Crystal; Case; Method; Remark; Work function of the unfunctionalized surface [eV]
adsorbate-free Cu(111) surface; ordered monolayer of the phosphonic acid C10H6F17O3P (R-PO(OH)2 → RPO3H* + ½ H2, R = 1H,1H,2H,2H-perfluorodecyl), 3.04 molecules per nm², 1 per cell; optB88-vdW on rev-vdW-DF2 geometries; "not checked against measurements; noisy by about 0.05 eV"; 5.06
adsorbate-free Mo(110) surface; ordered monolayer of the sulfonic acid C12H26O3S (R-SO3H → RSO3* + ½ H2, R = dodecyl), 3.58 molecules per nm², 1 per cell; optB88-vdW on rev-vdW-DF2 geometries; "not checked against measurements; noisy by about 0.05 eV"; 4.85